Computed values

[r²SCAN+rVV10] V2Mo2O11 (C2): computed minimum vertical gap between the valence and conduction bands = 1.79 eV
[r²SCAN] ZrIn (P4/mmm): r2SCAN resistivity of a square wire of width 8 nm at 300 K = 19.5 μΩ-cm